{"formula": "ordered Cd₀.₅Zn₀.₅Se", "sg": "Cm", "case": "(010) face, 6.2 Å thick", "xc": "PBEsol", "surface energy [J/m2]": 0.34}